DFT results

Q: What does DFT (PBEsol) give for tetragonal Ge2 La1 Ni1 Pd1 [P4/nmm]?
A: The electronic density of states near the Fermi level (within about 0.2 eV) is 0.605 states/eV per atom, the VRH shear modulus G is 50.39 GPa, the VRH Young's modulus is 133.2 GPa, the elastic stiffness c11 is 196.5 GPa, the elastic stiffness c12 is 63.30 GPa and the elastic stiffness c13 is 104.8 GPa.

Task: estimate the WC result for the (110) orthorhombic Ag1 Cu9 surface [Pmmm] (slab thickness = 4.2 Å).
Answer: electronic density of states near the Fermi level (within about 0.2 eV) 0.279 states/eV per atom

Q: What does HSEsol give for the (100) orthorhombic Ge1 Ta2 surface [Pnma] (slab thickness = 6.8 Å)?
A: The electronic density of states near the Fermi level (within about 0.2 eV) is 0.469 states/eV per atom.

Q: What does PBEsol+SOC give for the (11-20) rhombohedral Co2 Y1 Zn1 surface [R3m] (slab thickness = 4.0 Å)?
A: The electronic density of states near the Fermi level (within about 0.2 eV) is 1.065 states/eV per atom, the largest atomic spin magnetic moment is 1.149 Bohr magnetons and the maximum absolute site-resolved orbital moment m$_{orb}$ is 0.066 Bohr magnetons.

Q: What does r2SCAN meta-GGA give for the (101) tetragonal Al2 Ba1 Si2 surface [I4/mmm] (slab thickness = 12.0 Å)?
A: The electronic density of states near the Fermi level (within about 0.2 eV) is 0.345 states/eV per atom.

Q: What does TM give for a (10-11) film of Pt2PdIn4 (about 7 Å thick (on the ordered crystal's own axes), with Al for the outermost In) (remark: doubtful)?
A: The electronic density of states near the Fermi level (within about 0.2 eV) is 0.365 states/eV per atom.

Task: estimate the DFT (PBEsol) result for the (100) surface of USi2 [I41/amd] (3.8 Å film).
Answer: electronic density of states near the Fermi level (within about 0.2 eV) 3.031 states/eV per atom

Q: What does DFT (PBEsol) give for the (100) tetragonal Cu2 Ge1 In1 La1 surface [P4/nmm] (slab thickness = 6.4 Å)?
A: The electronic density of states near the Fermi level (within about 0.2 eV) is 0.628 states/eV per atom.

Q: What does r2SCAN+D3(BJ) give for the (10-10) rhombohedral Al1 Ca1 Ga2 Pd4 surface [R-3m] (slab thickness = 6.2 Å)?
A: The electronic density of states near the Fermi level (within about 0.2 eV) is 0.485 states/eV per atom.

Task: estimate the HSE06 hybrid DFT result for the (010) monoclinic N1 Ti1 Zr1 surface [C2/m] (slab thickness = 6.3 Å).
Answer: electronic density of states near the Fermi level (within about 0.2 eV) 0.588 states/eV per atom

Q: What does r2SCAN meta-GGA give for a thin (110)-oriented layer of Cs2 H6 Na1 Sc1 (roughly 9 Å in thickness, outermost H sites occupied by I)?
A: The electronic density of states near the Fermi level (within about 0.2 eV) is 0.392 states/eV per atom.

Q: What does SCAN+rVV10 give for the (110) tetragonal Pt1 Ta1 surface [P4/nmm] (slab thickness = 14.2 Å) (remark: doubtful)?
A: The electronic density of states near the Fermi level (within about 0.2 eV) is 0.597 states/eV per atom.

Task: estimate the DFT (PBEsol) result for the (10-10) rhombohedral Ge2 V3 W3 surface [R32] (slab thickness = 5.9 Å).
Answer: electronic density of states near the Fermi level (within about 0.2 eV) 1.044 states/eV per atom

Task: estimate the DFT (PBEsol) result for the (11-20) trigonal Ir2 Rh7 surface [P-31m] (slab thickness = 9.3 Å).
Answer: electronic density of states near the Fermi level (within about 0.2 eV) 1.319 states/eV per atom

Task: estimate the DFT-LDA result for the (110) tetragonal Bi1 Sc3 Te2 surface [I4/mmm] (slab thickness = 8.8 Å).
Answer: electronic density of states near the Fermi level (within about 0.2 eV) 0.583 states/eV per atom

Task: estimate the DFT (PBEsol) result for the (10-11) rhombohedral Au3 Ti1 Zn3 surface [R-3] (slab thickness = 11.0 Å).
Answer: electronic density of states near the Fermi level (within about 0.2 eV) 0.527 states/eV per atom and largest atomic spin magnetic moment 0.000 Bohr magnetons

Q: What does r2SCAN meta-GGA give for the (10-10) hexagonal Au2 La3 Mg3 Pd1 surface [P-62m] (slab thickness = 13.4 Å)?
A: The electronic density of states near the Fermi level (within about 0.2 eV) is 0.906 states/eV per atom.

Q: What does r2SCAN+rVV10 give for Ti3Ni5 [P4/mmm]?
A: The electronic density of states near the Fermi level (within about 0.2 eV) is 0.580 states/eV per atom.

Task: estimate the HSE06 hybrid DFT result for tetragonal Ge2 Rh2 Sm1 [I4/mmm].
Answer: electronic density of states near the Fermi level (within about 0.2 eV) 0.393 states/eV per atom, spin polarisation in the vicinity of the Fermi level 41.32 % and largest atomic spin magnetic moment 5.796 Bohr magnetons

Q: What does DFT (PBEsol) give for the (0001) hexagonal Au2 Sb1 surface [P6$_{3}$/mmc] (slab thickness = 8.6 Å)?
A: The electronic density of states near the Fermi level (within about 0.2 eV) is 0.354 states/eV per atom.

Q: What does r2SCAN meta-GGA give for the (110) surface of GdAg2 [I4/mmm] (13.0 Å film)?
A: The electronic density of states near the Fermi level (within about 0.2 eV) is 0.525 states/eV per atom, the spin polarisation in the vicinity of the Fermi level is 4.05 % and the largest atomic spin magnetic moment is 7.294 Bohr magnetons.

Q: What does HSE06 hybrid DFT give for the (001) tetragonal Hf1 N4 Ti4 surface [I4/m] (slab thickness = 4.2 Å) (remark: doubtful)?
A: The electronic density of states near the Fermi level (within about 0.2 eV) is 0.297 states/eV per atom.

Q: What does vdW-DF-cx give for orthorhombic Ir5 Ta1 [Cmmm]?
A: The electronic density of states near the Fermi level (within about 0.2 eV) is 0.607 states/eV per atom.

Q: What does HSE12s give for the (110) monoclinic Ag1 O8 Pd4 surface [C2/m] (slab thickness = 5.2 Å)?
A: The electronic density of states near the Fermi level (within about 0.2 eV) is 0.416 states/eV per atom.